Ni2Ti3Cu3Al2 (Pm) by r²SCAN => magnetic moment per atom 0.17 μ_B/atom
Sr4BaS5 (I4/m) by PBEsol => atomic volume 27.8 Å³/atom